First-principles data

1. In2Pt2Zn3 in P6_3/mmc, hexagonal: DFT (r2SCAN) real relative permittivity (n² − k²) at 633 nm -11, ε″(633 nm) 8.5